Computed values

BaBOF3 [P21/c, #14] / DFT-r2SCAN / splitting of the top two valence bands: 0.00 eV
Ba2V4Te3O18 [C2/c] / DFT-r2SCAN / splitting of the top two valence bands: 0.00 eV
cubic perovskite lead hafnate / DFT-r2SCAN / splitting of the top two valence bands: 0.00 eV
SrGaF5 [C2/c] / DFT-r2SCAN / splitting of the top two valence bands: 0.00 eV
ZnDyCsS3 [Cmcm, #63] / r²SCAN+rVV10 / splitting of the top two valence bands: 0.01 eV
Ba6AsN2Br3 [C2/m, #12] / r²SCAN+rVV10 / splitting of the top two valence bands: 0.02 eV
SnRb2AsH [P21/m, #11] / r²SCAN+rVV10 / splitting of the top two valence bands: 0.87 eV
Hf2LaF11 [Ibam, #72] / DFT-r2SCAN / splitting of the top two valence bands: 0.00 eV
PdCaO3 [P6322, #182] / DFT-r2SCAN / splitting of the top two valence bands: 0.00 eV
Li3PmSc2S6 [C2/m] / DFT-r2SCAN / splitting of the top two valence bands: 0.00 eV
SrB4S7 [Pmn21] / DFT-r2SCAN / splitting of the top two valence bands: 0.00 eV
Li5Rb2B7O14 [Ama2, #40] / DFT-r2SCAN / splitting of the top two valence bands: 0.00 eV
Pb3SrBr8 [R-3m, #166] / r²SCAN+rVV10 / splitting of the top two valence bands: 0.09 eV
Sm(NO3)3·6H2O [P-1, #2] / r²SCAN+rVV10 / splitting of the top two valence bands: 0.00 eV
Cs2AgCl3 [Pnma] / r²SCAN+rVV10 / splitting of the top two valence bands: 0.00 eV
HfSn(BO3)2 [R-3] / DFT-r2SCAN / splitting of the top two valence bands: 1.23 eV
Sr3WO6 (tristrontium tungstate) [C2/m, #12] / DFT-r2SCAN / splitting of the top two valence bands: 0.10 eV
TaCdSbO6 [P-31c, #163] / DFT-r2SCAN / splitting of the top two valence bands: 0.08 eV
Ag2S3 [Fdd2, #43] / r²SCAN+rVV10 / splitting of the top two valence bands: 0.51 eV
GaLiK2F6 [Fm-3m, #225] / DFT-r2SCAN / splitting of the top two valence bands: 0.00 eV
NaRb2Br3 [C2/c, #15] / r²SCAN+rVV10 / splitting of the top two valence bands: 0.01 eV
C10H6BrNO2 [P-1, #2] / r²SCAN+rVV10 / splitting of the top two valence bands: 0.23 eV
NH3 [P213] / r²SCAN+rVV10 / splitting of the top two valence bands: 0.14 eV
GaInHgTe4 [I-4, #82] / r²SCAN+rVV10 / splitting of the top two valence bands: 0.00 eV